First-principles data

Crystal, Case, Functional, Ni-Al distance (additional bond between the two reactants) [Å], Ni-Al Mayer bond order (additional bond between the two reactants), Ni-H distance (additional bond between the two reactants) [Å], Ni-H Mayer bond order (additional bond between the two reactants), Total Hirshfeld charge on the first reactant's atoms [e], Net spin population on the first reactant's atoms
product complex of the gas-phase ligand exchange NiH(tmeda)Cl + AlH3 → NiH2(tmeda) + AlH2Cl, triplet; tmeda: tetramethylethylenediamine, ωB97X-V, 2.45, 0.36, 1.79, 0.29, 0.09, 1.85